Computed values

At the r2SCAN molecular dynamics level, the recoil ejection of O from the surface of fluorinated alpha-Al<sub>2</sub>O<sub>3</sub> (0001) bearing 5.1 on-top F/nm² and 5.1 bridge-bonded F/nm² (kick along the outward normal to the O atom, which has 3 O-Al bonds to the surface and lies 2.37 Å below the highest atom, 1.37 nm² cell at 0 K) (remark: not checked against measurements) shows an estimated outward kinetic energy E<sub>k</sub> retained by the oxygen atom after ejection by a recoil of 13.76 eV of 0.96 eV and an estimated outward kinetic energy E<sub>k</sub> retained by the oxygen atom after ejection by a recoil of 14.39 eV of 2.04 eV.